Calculated properties

BH2 adsorbed on Mo(321) precovered with 3.6 N(CH3)2 per nm², 1.11 nm² cell | rev-vdW-DF2 (remark: the layer rearranges into a higher form than its reference, and a lower one may exist) | minimum adsorbate–surface B–Mo distance: 2.27 Å | minimum adsorbate–surface H–Mo distance: 1.93 Å | longest B–H bond in the adsorbed species: 1.31 Å